Simulation summary

Calculations on the (210) surface plane of OsO$_{2}$ [P4$_{2}$/mnm] with DFT (r2SCAN) yield a specific surface energy of 1.71 J/m^2.
With DFT (r2SCAN), we obtain for the (110) surface plane of pyrite-type PdF$_{2}$ (remark: may be polar) a specific surface energy of 0.84 J/m^2.
With r²SCAN+rVV10, we obtain for the (021) surface plane of Li$_{2}$B [Cmcm] a specific surface energy of 0.44 J/m^2.
Calculations on the (02$\bar{2}$1) surface plane of BiDy$_{3}$K$_{4}$S$_{8}$ [R$\bar{3}$m] with DFT (r2SCAN) yield a specific surface energy of 0.60 J/m^2.
With DFT (r2SCAN), we obtain for the (100) surface of CsCuGeSe3 [P2221] a specific surface energy of 0.16 J/m^2.
Calculations on the (112) surface plane of Ga$_{2}$Te [P4$_{2}$/ncm] with DFT (r2SCAN) (remark: may be polar) yield a specific surface energy of 0.54 J/m^2.
Calculations on the (01$\bar{1}$3) surface plane of MoAs$_{2}$Te$_{2}$ [P3m1] with DFT (r2SCAN) (remark: may be polar) yield a specific surface energy of 0.60 J/m^2.
With r²SCAN+rVV10, we obtain for a (210)-oriented surface of Cs$_{3}$TaTe$_{4}$ [Pnma, orthorhombic] a specific surface energy of 0.25 J/m^2.
Calculations on the (001) surface of Ag3Au3Ge10P12 [C2] with r²SCAN+rVV10 yield a specific surface energy of 1.11 J/m^2.
Calculations on the (10$\bar{1}$3) surface plane of MgPo [P6$_{3}$/mmc] with r²SCAN+rVV10 yield a specific surface energy of 0.48 J/m^2.
Calculations on the (0001) surface plane of NbKTe$_{2}$ [P6$_{3}$/mmc] with DFT (r2SCAN) (remark: may be polar) yield a specific surface energy of 0.74 J/m^2.
Calculations on the (113) surface plane of MoW$_{5}$ [Cmmm] with r²SCAN+rVV10 yield a specific surface energy of 3.83 J/m^2.
Calculations on the (11-20) surface of Ca3WO6 [R-3] with r²SCAN+U (remark: may be polar) yield a specific surface energy of 1.79 J/m^2.
With DFT (r2SCAN), we obtain for the (111) surface plane of Rh$_{3}$GaS$_{6}$ [P2$_{1}$] (remark: may be polar) a specific surface energy of 1.01 J/m^2.
With DFT (r2SCAN), we obtain for the (21$\bar{3}$0) surface plane of YLuO$_{3}$ [P6$_{3}$cm] a specific surface energy of 1.30 J/m^2.
Calculations on the (211) surface plane of Y$_{3}$Sb$_{5}$O$_{12}$ [I$\bar{4}$3m] with DFT (r2SCAN) yield a specific surface energy of 0.88 J/m^2.